When the reaction O-H* + Ru(dmbd)(CO)3 → O-Ru(CO)3(dmbd·H)* (Ru(dmbd)(CO)3 = tricarbonyl(2,3-dimethylbutadiene)ruthenium) on 4H-SiC(0001), with one OH on each top Si atom (0.98 nm² cell) is calculated with rev-vdW-DF2//r2SCAN+rVV10 (remark: not checked against measurements; on the hexagonally stacked one of this polytype's two terraces), the final-state energy with products adsorbed, relative to reactants at infinite separation is 0.96 eV.
When the reaction [C7H5O2]* + MoCl5 → Cl* + [C7H5O2]MoCl4* at a full inhibitor layer of benzoic acid (bound by PhCOOH + OH* → C7H5O2* + H2O; 4.5 per nm²), less one molecule per cell, on amorphous Al2O3 with 7.2 OH per nm² (1.11 nm² cell) is calculated with r2SCAN+rVV10 (remark: not checked against measurements; a chelated product may be lower; a product has no bond to the surface, and might desorb; one patch of a glass that a learned potential made; other bonds change too; the slab has a lower form), the final-state energy with products adsorbed, relative to reactants at infinite separation is 0.21 eV.
When the reaction C8H11O3Si* + H2O → C8H12O3Si + OH* at a full inhibitor layer of trimethoxy(phenyl)silane (bound by SiPh(OMe)3 + H* → SiC8H11O2* + CH4O; 2.5 per nm²) on amorphous HfO2 with 6.7 OH/nm² (1.19 nm² cell) is calculated with HSE06-D3(BJ)//r2SCAN+rVV10 (remark: r2SCAN+rVV10 missed its lab check on layers' densities and losses; one patch of a glass that a learned potential made), the final-state energy with products adsorbed, relative to reactants at infinite separation is 0.44 eV, the reaction energy from the separated reactants to the separated products is 1.16 eV and the product desorption energy is 0.72 eV.
We ran r2SCAN+rVV10 on the reaction [C2H6N]* + WCl5 → Cl* + [C2H6N]WCl4* at a full inhibitor layer of bis(dimethylamino)dimethylsilane (bound by SiMe2(NMe2)2 → SiC4H12N* + C2H6N*; 1.1 per nm²) on pristine TiN(100) (1.78 nm² cell) (remark: not checked against measurements; other bonds change too) and found that its reaction energy from the separated reactants to the separated products is -1.46 eV.
When the reaction [C7H5O2]* + MoO2Cl2 → Cl* + [C7H5O2]MoO2Cl at a full inhibitor layer of benzoic acid (bound by PhCOOH + OH* → C7H5O2* + H2O; 3.4 per nm²), less one molecule per cell, on amorphous SiO2 with 4.1 OH/nm² (1.45 nm² cell) is calculated with optB88-vdW//r2SCAN+rVV10 (remark: not checked against measurements; one patch of a glass that a learned potential made; the slab has a lower form), the reaction energy from the separated reactants to the separated products is 0.89 eV.
We ran rev-vdW-DF2//r2SCAN+rVV10 on the reaction [C2H4S2]H* + HfCl4 → [C2H4S2]HfCl3* + HCl at a full inhibitor layer of 1,2-ethanedithiol (bound by ethanedithiol → C2H5S2* + ½ H2; 6.1 per nm²) on Cu(111) (clean surface) (1.48 nm² cell) (remark: not checked against measurements) and found that its final-state energy with products adsorbed, relative to reactants at infinite separation is -0.02 eV.
We ran optB88-vdW//r2SCAN+rVV10 on the reaction O-[C3H9Si]* + HfCl4 → O-HfCl3* + [C3H9Si]Cl at a full inhibitor layer of (dimethylamino)trimethylsilane (bound by SiMe3(NMe2) + H* → SiC3H9* + C2H7N; 2.8 per nm²) on OH-terminated wz-CoO(0001), 5.7 bridge-bonded OH per nm², a model for cobalt's native oxide (1.40 nm² cell) (remark: not checked against measurements; other bonds change too; this method nearly closes the oxide's gap) and found that its reaction energy from the separated reactants to the separated products is -1.29 eV.
We ran HSE06-D3(BJ)//r2SCAN+rVV10 on the reaction Ge-H* + SnCl4 → Ge-SnCl3* + HCl on H/Ge(100)-(2×1) at one H per dimer atom (1.28 nm² cell) (remark: not checked against measurements) and found that its final-state energy with products adsorbed, relative to reactants at infinite separation is -1.07 eV and its product desorption energy is 0.22 eV.
When the reaction HfCp(NMe2)3 → Hf(NMe2)3* + C5H5* (HfCp(NMe2)3 = (cyclopentadienyl)tris(dimethylamido)hafnium) on Ru(0001) + (2×2)-O_hcp at θ = 1/4 (1.01 nm² cell) is calculated with RPBE//r2SCAN+rVV10 (remark: not checked against measurements), the reaction energy to the adsorbed products relative to the separated reactants (annealed surface) is 0.33 eV.
We ran HSE06-D3(BJ)//r2SCAN+rVV10 on the reaction Ru(PhEt)* + H2 → Ru(H2)* + PhEt on amorphous MoO3 with 4.1 OH per nm² (a model of molybdenum's native oxide), carrying the product of Ru(PhEt)(Et-chd) → Ru(PhEt)* + Et-chd (1.46 nm² cell) (remark: not checked against measurements; a structure isn't fully relaxed; its electronic state is in doubt; one patch of a glass that a learned potential made; the precursor's own reaction is doubtful) and found that its reaction energy from the separated reactants to the separated products is 1.07 eV.
When the reaction MoCl5 → MoCl4* + Cl* (opening one of the surface's Si-Ge bonds) on Si0.5Ge0.5(100) with OH on each dimer's Si and H on its Ge, on alternate sides of the row (1.22 nm² cell) is calculated with HSE06-D3(BJ)//r2SCAN+rVV10 (remark: not checked against measurements; one random arrangement of the alloy), the reaction energy to the adsorbed products relative to the separated reactants (annealed surface) is -2.32 eV.
We ran rev-vdW-DF2//r2SCAN+rVV10 on the reaction MoOCl4 → MoOCl3* + Cl* at a full inhibitor layer of aniline (bound by aniline → C6H6N* + ½ H2; 2.7 per nm²), less one molecule per cell, on bare W(110) (1.48 nm² cell) (remark: not checked against measurements) and found that its final-state energy with products adsorbed, relative to reactants at infinite separation is -5.45 eV.
We ran rev-vdW-DF2//r2SCAN+rVV10 on the reaction MoO2Br* + H2 → MoHO2* + HBr on AlN(0001) with 0.75 ML NH2 and 0.25 ML NH3 on the surface Al atoms, after the reaction N-H* + MoO2Br2 → N-MoO2Br* + HBr (1.00 nm² cell) (remark: not checked against measurements; the polar slab has an unscreened field; the precursor's own reaction is doubtful) and found that its reaction energy from the separated reactants to the separated products is 1.44 eV.
We ran r2SCAN+rVV10 on the reaction N-H* + MoOCl4 → N-MoOCl3* + HCl on Si(100)-(2×1), with one NH2 and one H on each dimer, and every NH2 on the same side of the row (1.18 nm² cell) (remark: not checked against measurements; the adsorbed by-product has given its proton to another atom) and found that its final-state energy with products adsorbed, relative to reactants at infinite separation is -1.56 eV and its product desorption energy is 1.21 eV.
When the reaction C5H13O2Si* + H2 → C5H14O2Si + H* at a full inhibitor layer of trimethoxy(propyl)silane (bound by Si(nPr)(OMe)3 → SiC5H13O2* + CH2O* + ½ H2; 2.0 per nm²) on bare Mo(110) (1.54 nm² cell) is calculated with r2SCAN+rVV10 (remark: this method missed its lab check on layers' densities and losses), the final-state energy with products adsorbed, relative to reactants at infinite separation is -0.69 eV, the reaction energy from the separated reactants to the separated products is 1.07 eV and the product desorption energy is 1.76 eV.